First-principles data

formula & functional & remark & result \\
\hline
reaction Ta(N(CH3)2)3(NH2)* → Ta(N(CH3)2)3* + NH2* on N-terminated ε-TaN(10-11) & harmonic transition-state theory on optB88-vdW//rev-vdW-DF2 & the same calculation in rev-vdW-DF2 missed its lab check on barriers; a much lower path may exist & log10 of the forward rate constant in s⁻¹ (200 °C) 2.3; log10 of the forward rate constant in s⁻¹ (300 °C) 4.6; log10 of the forward rate constant in s⁻¹ (400 °C) 6.2; log10 of the backward rate constant in s⁻¹ (300 °C, per site at unit coverages) -2.3 \\
reaction CHNH2* → NH2* + CH* on Si/Ti-terminated C54-TiSi2(131) (axes a < b < c) & harmonic transition-state theory on r2SCAN+rVV10//rev-vdW-DF2 & the same calculation in rev-vdW-DF2 missed its lab check on barriers & log10 of the forward rate constant in s⁻¹ (200 °C) 5.2; log10 of the forward rate constant in s⁻¹ (300 °C) 6.7; log10 of the forward rate constant in s⁻¹ (400 °C) 7.7; log10 of the backward rate constant in s⁻¹ (300 °C, per site at unit coverages) -1.2 \\
*C2H2 → *CHC + *H on Al3Ti(110) (Al-terminated) & harmonic transition-state theory on r2SCAN+rVV10//rev-vdW-DF2 & the same calculation in rev-vdW-DF2 missed its lab check on barriers & log10 of the forward rate constant in s⁻¹ (200 °C) 3.9; log10 of the forward rate constant in s⁻¹ (300 °C) 5.6; log10 of the forward rate constant in s⁻¹ (400 °C) 6.8; log10 of the backward rate constant in s⁻¹ (300 °C, per site at unit coverages) 9.8; log10 of the reaction probability per collision from the gas (300 °C) 0.0 \\
reaction MoCp(CO)2(NO)* + O* → Mo(CO)2(NO)* + cyclo[CH(O)CHCHCHCH]* on Mo(111) & harmonic transition-state theory on RPBE//rev-vdW-DF2 & only an estimate, as no saddle converged & log10 of the forward rate constant in s⁻¹ (200 °C, per site at unit coverages) -13.3; log10 of the forward rate constant in s⁻¹ (300 °C, per site at unit coverages) -8.9; log10 of the forward rate constant in s⁻¹ (400 °C, per site at unit coverages) -5.8; log10 of the backward rate constant in s⁻¹ (300 °C, per site at unit coverages) -0.3 \\